4-layer WS$_2$ with AbA BcB CaC AbA stacking, stacking listed bottom to top, anions in uppercase, symmetric dual-gate doping, electronic temperature 300 K, fixed atomic positions; rev-vdW-DF2 (remark: not checked against measurements); share of the carriers on layer 1 from the bottom with 3×10¹³ holes per cm² 0.12; share of the carriers on layer 2 from the bottom with 3×10¹³ holes per cm² 0.28; share of the carriers on layer 3 from the bottom with 3×10¹³ holes per cm² 0.37; share of the carriers on layer 4 from the bottom with 3×10¹³ holes per cm² 0.23; share of the carriers on layer 1 from the bottom with 1×10¹³ holes per cm² 0.06; share of the carriers on layer 2 from the bottom with 1×10¹³ holes per cm² 0.29
CF$_2$ adsorption on OH- and H-covered Si(100)-2×1, one OH and one H per dimer, all OH on the same side of the row, molecular adsorption, coverage 0.85 nm⁻²; CCSD(T)-corrected RPA+rSE//r²SCAN+rVV10 (remark: not checked against measurements; at best metastable, as a reacted form is lower in r2SCAN+rVV10); adsorption energy (negative if bound) -0.35 eV
otherwise H-covered Ge(110), band of the umbrella of SiH3 bonded to Ge (one mode per cell) at the reacting site after the step SiH4(g) → SiH3* + H* (at two bonded surface atoms (bare Ge and bare Ge)), 1.4 nm² cell; GGA-PBEsol (remark: not checked against measurements; the product may have lower forms); infrared intensity (per cell, field normal to the surface) 80 km/mol
a-Si$_3$N$_4$ surface at coverages of 4.3 nm⁻² for NH$_2$ and 4.3 nm⁻² for NH, C atom (in C7H6O; bonded to 3 C) of reacted benzaldehyde (inserted into a surface Si-N bond), at a coverage of 0.86/nm²; HSE06 ΔSCF on r²SCAN+rVV10 geometries (remark: not checked against measurements; one small patch, and a learned potential made the glass; the surface is metastable, as it has a lower form; other products may be lower); core-level C 1s binding-energy shift (relative to C bonded to 3 C in gaseous benzaldehyde) -1.21 eV
bare Ru(0001), reaction Ru(EtCp)2 → C14H17Ru* + H* (by C-H scission; Ru(EtCp)2 = bis(ethylcyclopentadienyl)ruthenium) at a full inhibitor layer of N,N-dimethylaniline (bound by PhNMe2 → C8H10N* + ½ H2; 1.9 per nm²), less one molecule per cell,, 1.57 nm² cell, gas at 10 Pa; transition-state theory on optB88-vdW//r²SCAN+rVV10 (remark: not checked against measurements; from a constrained structure, not a true saddle; with estimated vibrations); log10 of the reverse rate constant in s⁻¹ (250 °C) 7.2; log10 of the reaction probability per collision (250 °C) 0.0
monoclinic GaInO$_4$Zn [P2/m], complex of a native O interstitial and an interstitial H atom, cation-ordered phase, lowest-total-energy configuration at each defect charge; HSE (remark: the pair may not be bound; the supercell may bias an open shell's anisotropy; not checked against measurements); slope of the formation energy with tensile biaxial strain in the (001) plane (charge +2, Fermi level at the valence band top) 170 meV/%; slope of the formation energy with tensile strain under uniaxial stress along [100] (charge +2, Fermi level at the valence band top) 34 meV/%
three-step thermal ALD of IrSi (IrF$_6$/Si$_2$Cl$_6$/H$_2$) on the Si termination of IrSi(011) (axis convention b < a < c), doses: 10 Pa for 2 s then 100 Pa for 10 s then 100 Pa for 10 s, with 5 s purges; a mean-field microkinetic model on RPBE//rev-vdW-DF2 (worse than guessing on published processes) (remark: this model missed its lab check; saturation is unsure, as dense layers rebuild the surface; self-limited growth, off the film's composition); net Ir growth per cycle (200 °C) 1.1 atoms/nm²; net Si growth per cycle (200 °C) 0.00 atoms/nm²; net Ir growth per cycle (300 °C) 1.2 atoms/nm²; net Si growth per cycle (300 °C) 0.00 atoms/nm²; net Ir growth per cycle (400 °C) 1.2 atoms/nm²; net Si growth per cycle (400 °C) 0.00 atoms/nm²
Cu [Fm-3m], Al-Ru pair (Al on Cu's site and Ru on Cu's site), 108-site supercell, 2.52 Å apart, on lattice sites 2.53 Å apart, sharing 4 host neighbours; r²SCAN (remark: this method missed its lab check on indium's pairs in Cu and Ag); binding energy (positive if they attract) 0.263 eV